Compound, Symmetry, Case, Method, Volume [Å³/atom]
BaAlSi5O2N7, P1, -, HSE, 12.2
Ba6ZrS8, Fm-3m, -, r²SCAN, 33.2
TlHf3S6, P-3m1, -, r²SCAN, 23.5
SrLaMgTaO6, P21, -, r²SCAN, 12.7
ZnBeO2, I-42d, -, vdW-DF3-opt2, 9.1
HfZr2N4, Cmc21, no spin, r2SCAN+rVV10, 12.1
Mg2V3O8, C2/m, -, r2SCAN+U, 10.5
LiSmTe2, R-3m, -, r2SCAN+rVV10, 29.4